DFT results

With HSE06 on r²SCAN geometries, we obtain for an O atom (bonded to 1 In, 1 Ga and 1 Zn at 1.84 to 2.09 Å) in amorphous In-Ga-Zn oxide (In:Ga:Zn = 1:1:2) (defect-free, quenched sample 1) (remark: such values missed their lab check; a learned potential made the glass) an oxygen-17 quadrupolar coupling C_Q of 6.14 MHz.
With DFT-HSE06, we obtain for nitrogen substituting for oxygen near the interface of amorphous HfO$_{2}$ on amorphous InGaZn$_{4}$O$_{7}$ (a-InGaZn$_{4}$O$_{7}$ side of interface 1, d = 2.7 Å) (remark: one site in one model; includes a wider rearrangement of the stack; this method missed its lab check) a (+3/+2) charge transition level above the a-InGaZn$_{4}$O$_{7}$ VBM of 1.47 eV.
Calculations on the band of the antisymmetric Ga-N stretch of NH bonded to three Ga (mixed with the skeletal bend at NH bonded to three Ga; 2 modes per cell) at the reacting site after the step H2O(g) → OH* + H* (at two bonded surface atoms (bare Ga and bare N)) on clean GaN(10-10) (computational cell 1.3 nm² in area) with DFT-PBEsol (remark: the product may have lower forms) yield a mean length of the bonds involved in the stretch of 1.945 angstrom.
With r²SCAN+rVV10, we obtain for a substrate-free HfO$_{2}$ film 6 cation layers thick, cut parallel to the ($\bar{1}$11) plane of the monoclinic P21/c crystal (bare, doped with 1 Zr for Hf per 44 Å² cell, dopants in the middle layers) (remark: not checked against measurements) a site-averaged zirconium effective coordination number of 6.7, an average bond length around zirconium of 2.136 angstrom, an average net Bader charge per Zr atom of 2.68 e and an average change in host bond vectors far from the dopant sites of 0.00 angstrom.
Calculations on a freestanding (101)-oriented HfO$_{2}$ thin film 8 cation layers thick, cut from the ferroelectric orthorhombic Pca2_1 phase (c is the polar axis, O adatoms bound as peroxide, 3 per 36 Å² on each surface) with r²SCAN+rVV10 (remark: not checked against measurements) yield a total energy of the corresponding bulk phase relative to the bulk m-phase (P21/c) of 44.8 meV per cation.
Calculations on the gas-phase ion-pair formation e⁻ + SeO2(OH)2 → SeO2(OH)⁺ + OH⁻ + e⁻ with CCSD(T)//ωB97X-D3(BJ) (remark: not checked against measurements) yield a thermochemical onset at 0 K of 11.37 eV.
Calculations on the formation of the CH$_{3}$CHNHCH(CH$_{3}$)$_{2}$⁺/CH$_{3}$⁻ ion pair in electron collisions with free HNiPr$_{2}$ molecules (parent molecule: diisopropylamine) with B2GP-PLYP-D3(BJ)//ωB97X-D3(BJ) (remark: not checked against measurements) yield a thermochemical onset at 0 K of 8.42 eV.
Calculations on the aqueous conversion of [Mg(C3H2O4)(H2O)4] (octahedral, singlet, ligand bound by 2 carboxyl O) to [Mg(C3H2O4)(H2O)5] (octahedral, singlet, ligand bound by 1 carboxyl O) (balanced by liquid water; ligand, in any protonation state: malonate) with ωB97M-V/SMD//B3LYP-D4 with 12 explicit outer waters and a learned potential's vibrations (remark: not checked against measurements; unsure by about 10 kJ/mol) yield a standard Gibbs free energy change at 25 °C of 13.0 kJ mol⁻¹.
With r²SCAN+rVV10, we obtain for a shorted capacitor of tetragonal (P4mm) KNbO3 (001) between Pt(001) electrodes (17 cation planes thick, ending in NbO2, fcc Pt strained to fit the film, abrupt single-domain model) (remark: not checked against measurements; sensitive to the k-mesh; carriers spilled into the film in r2SCAN+rVV10, so barriers and fields reflect a pinned band edge, not the interface) an electric flux density at the center of the film of 29.4 μC/cm2.
Calculations on Al(C$_{2}$H$_{5}$)$_{3}$ on the Al-terminated CuAl$_{2}$(001) slab (θ phase, initial Cl adatom density 8.2 per nm²) (slab area 1.46 × 10⁻¹⁴ cm² per cell) with r²SCAN+rVV10//rev-vdW-DF2 (remark: a rough estimate, and no saddle) yield a barrier to passage of the molecule through the surface layer, measured from the gas phase of 0.17 eV.
With LAK on r²SCAN geometries, we obtain for an O atom (bonded to 2 In and 1 Zn at 1.85 to 2.14 Å) in amorphous In-Ga-Zn oxide (In:Ga:Zn = 2:3:1) (defect-free, quenched sample 1) (remark: such values missed their lab check; a learned potential made the glass) an oxygen-17 quadrupolar coupling C_Q of 2.82 MHz.
Calculations on gaseous InMe2(OSiH3) (name: dimethyl(siloxo)indium) with ωB97M-V without VV10//ωB97X-D3(BJ) (remark: not checked against measurements) yield a mean static electronic polarisability of 13.6 Å^3.
With r²SCAN with a full core hole, we obtain for an O atom (neighbours Zn at 1.85 Å (which has 4 O), In at 2.13 Å (6 O), In at 2.19 Å (6 O); 3.82 Å from the defect) at an O vacancy (charge 0; the missing O was bonded to 4 In; nearest metals In at 1.7 Å, In at 2.2 Å, In at 2.3 Å, In at 2.6 Å and Zn at 3.1 Å) in a-In-Zn-O (cation ratio In:Zn = 1:1) (broadening width 1 eV, energies corrected to reproduce the experimental peak in ZnO) (remark: such values missed their lab check; a learned potential made the glass; includes a lasting rearrangement of the glass) a photon energy at which the O K-edge absorption cross section first reaches 0.25 Mb of 531.15 eV, an absorption-weighted mean photon energy ⟨E⟩ at the O K edge from 528 to 548 eV of 538.57 eV, a location of the 1st of 4 maxima in the O K-edge absorption cross-section of 533.8 eV, an O K-edge XAS peak position (peak 2 of 4) of 536.4 eV, a position of the 3rd of 4 oxygen K-edge X-ray absorption peaks of 538.9 eV and an O K-edge NEXAFS peak position (4th of 4) of 544.9 eV.
Calculations on Al-covered Rh(211) surface (atomic Al adlayer) (slab area 1.07 × 10⁻¹⁴ cm² per cell) with optB88-vdW//rev-vdW-DF2 (remark: not checked against measurements) yield a mean formation energy per adsorbate under Al-rich conditions (μ_Al of the bulk solid) at 0.9 nm⁻² of -2.16 eV, a mean formation energy per adsorbate under Al-rich conditions (μ_Al of the bulk solid) at 3.7 nm⁻² of -2.13 eV, a mean formation energy per adsorbate under Al-rich conditions (μ_Al of the bulk solid) at 5.6 nm⁻² of -2.03 eV, a mean formation energy per adsorbate under Al-rich conditions (μ_Al of the bulk solid) at 7.5 nm⁻² of -1.88 eV, a mean formation energy per adsorbate under Al-rich conditions (μ_Al of the bulk solid) at 11.2 nm⁻² of -1.69 eV and a mean formation energy per adsorbate under Al-rich conditions (μ_Al of the bulk solid) at 15.0 nm⁻² of -1.28 eV.
Calculations on an As atom occupying a Mo lattice site ($\mathrm{As_{Mo}}$) in rhombohedral molybdenum disulfide with r²SCAN+rVV10 with HSE06 band edges (remark: this method missed its lab check) yield a highest stable charge q of 0.00 e.
With DFT-HSE06, we obtain for an interstitial O defect in the near-interface region of an amorphous Al$_{2}$O$_{3}$/bixbyite In$_{2}$O$_{3}$(001) stack (inside the amorphous Al$_{2}$O$_{3}$ film, 1.9 Å off interface 2, +2 state bonded to 2 aluminum and 1 indium, -2 state bonded to 4 aluminum) (remark: one site in one model; a metastable level; the glass itself may hold the carrier; the defect moves or rebonds away from this site; its depth differs with its charge; this method missed its lab check; includes rebonding) an offset ΔQ of the potential energy minima in the configuration coordinate diagram, 0/-1 of 18.1 amu^½ Å.
With LAK on r²SCAN geometries, we obtain for an O atom (bonded to 2 In and 2 Zn at 1.97 to 2.19 Å) in non-crystalline In–Ga–Zn oxide with [In]:[Ga]:[Zn] = 1:1:4 (quenched sample no. 2, free of defects) (remark: such values missed their lab check; a learned potential made the glass) an oxygen-17 quadrupolar coupling C_Q of 1.69 MHz.
Calculations on polar orthorhombic (Pca21) HfO2 with Gd on 6.25% of the cation sites and compensating vacancies on 1.56% of the O sites (stress-free, one quasi-random Hf30Gd2O63 cell, single domain, axis 1 the long one and 3 along the polarization as counted from fluorite) with DFT-HSE06 (remark: not checked against measurements) yield an e$_{33}$ of -1.27 C m⁻², an e$_{31}$ of -1.70 C m⁻², an e$_{32}$ of -1.39 C m⁻², an e$_{15}$ of -0.29 C m⁻² and an e$_{24}$ of 0.51 C m⁻².
With PBE0-D3(BJ), we obtain for the gas-phase reaction SiH3(OEt) → SiH4 + MeCHO a modulus of the imaginary harmonic frequency of the transition structure of 722 cm⁻¹, a d(C-H) of the breaking bond in the transition state of 1.475 angstrom, a d(Si-O) of the breaking bond in the transition state of 2.064 angstrom and a d$_{TS}$(Si-H), forming bond of 1.599 angstrom.
With RPBE//PBE0-D3(BJ), we obtain for the gas-phase reaction CH3CH2CH2N(CH3)CH3 → HN(CH3)2 + CH3CHCH2 (remark: not checked against measurements) a 298 K enthalpy of reaction of 34.9 kJ mol⁻¹.
Calculations on the reaction Co* + 2 Cl* + THF(g) → Co vacancy + CoCl2(THF)(g) at a top Co atom (originally bonded to 5 Cl) on CoCl$_{2}$(10$\bar{1}$4) slab (periodic surface cell, 1.49 nm² in area) with ωB97M-V//r²SCAN+rVV10 (remark: not checked against measurements) yield an overall reaction energy per atom removed of 2.08 eV.
With PBEsol + Boltzmann transport with a constant mean free path, we obtain for YZnSn (P6$_{3}$/mmc, #194) (geometry optimized at the r²SCAN level) (remark: the same calculation in r2SCAN missed its lab check) an apparent carrier concentration from the magnitude of the mean Hall coefficient at 295 K of 0.484 ×10²² cm⁻³ and a μ$_{H}$/λ at 295 K (mean free path λ in nm) of 2.79 cm2/V·s.
With PBE0-D3(BJ)/SMD//B3LYP-D4 with 12 explicit outer waters, we obtain for the substitution step from [BF(OH)$_{3}$]⁻ to [BF$_{2}$(OH)$_{2}$]⁻ in water (HF consumed, H$_{2}$O released) (remark: not checked against measurements, and ωB97M-V/SMD's mean absolute error on binding constants is 1.8 log units) a log10(K$_{eq}$) at T = 25 °C of 4.6.
With transition-state theory on ωB97M(2)//ωB97M-V, we obtain for the gas-phase reaction SbBr3 + NH3 → SbBr2(NH2) + HBr (remark: not checked against measurements; the saddle lies below the separated products; the barrier from the reactants' complex may be much higher) a log10(k$_{obs}$/s⁻¹) under pseudo-first-order conditions, 100 Pa co-reactant, 200 °C of -3.4, a log10(k$_{obs}$/s⁻¹) under pseudo-first-order conditions, 100 Pa co-reactant, 300 °C of -2.3 and a log10(k$_{obs}$/s⁻¹) under pseudo-first-order conditions, 100 Pa co-reactant, 400 °C of -1.5.